PBEsol+DMFT predicts that Co2Pd12Rh in #12 has a largest persistent d-electron local moment in the paramagnet of 1.864 μB and a largest instantaneous d-shell moment m_inst of 2.023 μB.
vdW-DF2 predicts that ClO2SbSr(100) in #63 (11.3 Å thick film) has an ionization potential (IP) of 6.36 eV.